Cu<sub>6</sub>V<sub>2</sub>S<sub>4</sub>TeSe<sub>3</sub> in Cm; DFT-HSE06 (remark: doubtful: it includes the strain energy of another functional's geometry); energy of mixing from Cu3VS2Te2 and Cu3VS2Se2 in the Cmm2 structure -0.002 meV/atom
Mg<sub>2</sub>ZnSi in Amm2; PET-OMAD-S (machine-learned potential) (remark: without LO-TO splitting); highest zone-center phonon frequency 319 cm-1
Cd1 S1 Se1 Te2 Zn3 in #38; DFT-PBEsol; hole mass (harmonic mean over directions) 0.190 m_e; energy of mixing from Cd4SSeTe2 and Zn4SSeTe2 in the Amm2 structure 5.486 meV/atom
(010) GaAlBAs<sub>3</sub> surface in Cm, film thickness 3.8 Å; HLE17; ionization energy 6.62 eV
(11-20) AgSn<sub>2</sub>Sb surface in R-3m, film thickness 6.3 Å; PET-OMat-S (machine-learned potential) (remark: doubtful: the cell's symmetry or starting geometry may have kept it from a lower structure); surface energy 0.44 J/m2
(100) Al<sub>3</sub>AsSb<sub>2</sub> surface in I-4m2, film thickness 10.6 Å; DFT-r2SCAN; ionization energy 5.11 eV
LaY<sub>3</sub>O<sub>6</sub> in R3, neutral Y vacancy (V<sub>Y</sub>) (site 1 of 3), supercell of 30 atoms; r2SCAN+D3(BJ)-ATM; calculated widest gap near the Fermi level 4.188 eV; calculated gap between filled and empty levels 0.070 eV
NbRhAl<sub>2</sub>, (110) surface slab, about 8 Å thick, orientation given in the ordered crystal's axes, with ruthenium in place of the outermost aluminum; HISS; calculated band gap 0.00 eV